Simulation summary

[HSE06] beta-Ga2O3 [C2/m], nearest-neighbor Fe_Ga–Ge_Ga pair, charge +1, spin 5/2, on the Ga site with 4 O at a mean 1.84 Å and the Ga site with 6 O at a mean 2.00 Å, about C1 symmetry, nucleus: O with 2 Ga at 1.84 to 1.95 Å and 1 Fe at 1.93 Å, 1.93 Å from the atom with the most spin: p contribution to the site's PAW-sphere spin magnetisation = 0.123 electrons
[HSE06] beta-Si3N4, nearest-neighbor Hf_Si–Vac_N pair, charge 0, spin 1/2, on the N site with 3 Si at a mean 1.73 Å, about Cs symmetry, nucleus: N with 3 Si at 1.75 to 1.79 Å and 1 Hf at 2.74 Å, 2.74 Å from the atom with the most spin: p contribution to the site's PAW-sphere spin magnetisation = 0.038 electrons
[HSE06] theta-Al2O3 [C2/m], N on O's site next to a vacancy of Al, charge -2, spin 1, on the Al site with 4 O at a mean 1.77 Å and the O site with 3 Al at a mean 1.83 Å, about Cs symmetry, nucleus: O with 4 Al at 1.80 to 2.03 Å, 2.68 Å from the atom with the most spin, mean of 2 alike: p contribution to the site's PAW-sphere spin magnetisation = 0.018 electrons
[HSE06] zircon-type HfSiO4, Ti_Hf center, charge +1, spin 1/2, about C1 symmetry, nucleus: O with 1 Si at 1.61 Å, 1 Hf at 2.21 Å and 1 Ti at 2.23 Å, 2.5 Å from the atom with the most spin: p contribution to the site's PAW-sphere spin magnetisation = 0.046 electrons
[HSE06] Si2N2O [Cmc21], nearest-neighbor Al_Si–O_N pair, charge -1, spin 1/2, about C1 symmetry, nucleus: N with 3 Si at 1.72 to 1.75 Å, 1.75 Å from the atom with the most spin (remark: this charge is never the stable one): p contribution to the site's PAW-sphere spin magnetisation = 0.033 electrons
[HSE06] m-ZrO2, nearest-neighbor Ga_Zr–Ge_Zr pair, charge 0, spin 1/2, about C1 symmetry, nucleus: O with 1 Ge at 1.88 Å and 1 Zr at 2.37 Å, with the most spin (remark: a lower, rearranged state exists): p contribution to the site's PAW-sphere spin magnetisation = 0.507 electrons
[HSE06] zinc-blende BN, nearest-neighbor C_N–Vac_B pair, charge 0, spin 1, about C3v symmetry, nucleus: N with 3 B at 1.53 Å, with the most spin, mean of 3 alike: p contribution to the site's PAW-sphere spin magnetisation = 0.407 electrons
[HSE06] MgO, nearest-neighbor Al_Mg–N_O pair, charge +1, spin 1/2, about C2v symmetry, nucleus: O with 6 Mg at 2.10 to 2.14 Å, 2.93 Å from the atom with the most spin, mean of 2 alike: p contribution to the site's PAW-sphere spin magnetisation = 0.038 electrons